Simulation summary

According to r2SCAN meta-GGA, Sr2MgTe3 (P-3m1) has an energy of formation of -1.65 eV per atom.
At the DFT (PBEsol) level, InBPSb (P-4m2) shows an energy of formation of 0.19 eV per atom.
At the r2SCAN+rVV10 level, TiWPtCu (Pm) (remark: doubtful: it includes the strain energy of another functional's geometry) shows an energy of formation of -0.24 eV per atom.
According to MACE-MPA-0 (machine-learned potential), CdPb4Se3Te2 (Cm) has an energy of formation of -0.48 eV per atom.
According to DFT (PBEsol), AgCoRhF6 (P312) has an energy of formation of -1.36 eV per atom.
At the PET-OMat-S (machine-learned potential) level, Ga7P2As3Sb2 (Cm) shows an energy of formation of -0.27 eV per atom.
According to SCAN+rVV10, Ti2Si3 (P-4c2) (remark: doubtful: it includes the strain energy of another functional's geometry) has an energy of formation of -0.19 eV per atom.
At the r2SCAN meta-GGA level, PbWF6 (R-3) (remark: doubtful: it includes the strain energy of another functional's geometry) shows an energy of formation of -2.42 eV per atom.
According to LAK, HfSiC2 (Pmc21) (remark: doubtful: it includes the strain energy of another functional's geometry) has an energy of formation of -0.24 eV per atom.
According to MACE-MPA-0 (machine-learned potential), HgMg2S2Se (P3m1) has an energy of formation of -0.96 eV per atom.
At the OFR2 level, AuPd4In (Cmmm) shows an energy of formation of -0.31 eV per atom.
According to r2SCAN meta-GGA, CaCo2O3 (Cmmm) has an energy of formation of -1.65 eV per atom.
According to WC, C4H14Cl2CoN2O6 (P21/c) (remark: doubtful: it includes the strain energy of another functional's geometry) has an energy of formation of -0.73 eV per atom.
At the r2SCAN+rVV10 level, TaMo2Te6 (C2/m) shows an energy of formation of -0.29 eV per atom.
At the DFT-LDA level, MgNi2Al (P63/mmc) shows an energy of formation of -0.34 eV per atom.
At the DFT (PBEsol) level, Pb3Cd2Te5 (R-3m) shows an energy of formation of -0.32 eV per atom.
According to PET-OMat-S (machine-learned potential), In2AlP2As (P3m1) has an energy of formation of -0.31 eV per atom.
At the rev-vdW-DF2 level, Ni5AlSe2 (I4/mmm) shows an energy of formation of -0.42 eV per atom.
According to DFT (PBEsol), W3Ni (Pm-3n) has an energy of formation of 0.13 eV per atom.
According to r2SCAN+rVV10, La3S4 (R-3m) has an energy of formation of -2.41 eV per atom. In the lab, La3S4 (I-43d) shows a formation enthalpy of -401 kcal/mol (298 K).
At the r2SCAN meta-GGA level, LuInPbCl6 (P312) shows an energy of formation of -1.80 eV per atom.
At the MACE-MPA-0 (machine-learned potential) level, LuCr2Ga2 (I4/mmm) shows an energy of formation of -0.07 eV per atom.
According to DFT (PBEsol), NpNi2Si2 (I4/mmm) has an energy of formation of -0.52 eV per atom.
At the rev-vdW-DF2 level, MoSn3Se8 (P-3m1) shows an energy of formation of -0.30 eV per atom.
According to MACE-MPA-0 (machine-learned potential), Ni2GeSi (P21) has an energy of formation of -0.31 eV per atom.
At the rev-vdW-DF2 level, Mg3Bi2S2Cl8 (C2/m) shows an energy of formation of -1.33 eV per atom.
According to SCAN, MgSiAsP (C2) (C2 order) has an energy of formation of -0.46 eV per atom.
At the SevenNet-l3i5 (machine-learned potential) level, YIrAl (P-62m) shows an energy of formation of -0.94 eV per atom.
According to r2SCAN meta-GGA, NbReSe4 (Pm) (remark: doubtful: it includes the strain energy of another functional's geometry) has an energy of formation of -0.77 eV per atom.
At the optPBE-vdW level, TiMnSe4 (C2/m) shows an energy of formation of -0.80 eV per atom.
At the r2SCAN meta-GGA level, Zr4InGaC2 (R-3m) shows an energy of formation of -0.85 eV per atom.
According to DFT-LDA, C20H13Br2Sb (P-1) (remark: doubtful: it includes the strain energy of another functional's geometry) has an energy of formation of 0.05 eV per atom.